Calculations on $\mathrm{S_{N}}$–$\mathrm{Ti_{Al}}$ in w-AlN (charge 0, spin 1, about C3v symmetry, nucleus: Al with 4 N at 1.84 to 1.91 Å, 3.19 Å from the atom with the most spin, mean of 6 alike) with DFT-HSE06 (remark: the isotropic part lacks core polarization) yield an isotropic ²⁷Al HFCC of 2.48 MHz and a ²⁷Al anisotropic hyperfine constant b (A∥ = a + 2b) of 0.49 MHz.
With PBEsol on HSE06 geometries, we obtain for $\mathrm{Hf_{Al}}$–$\mathrm{Hf_{Al}}$ in alpha-Al$_{2}$O$_{3}$ (charge +1, spin 1/2, about D3 symmetry, nucleus: Al with 6 O at 1.81 to 2.00 Å, 2.92 Å from the atom with the most spin, mean of 6 alike) (remark: the isotropic part lacks core polarization) an isotropic ²⁷Al HFCC of 5.70 MHz and a ²⁷Al anisotropic hyperfine constant b (A∥ = a + 2b) of 0.38 MHz.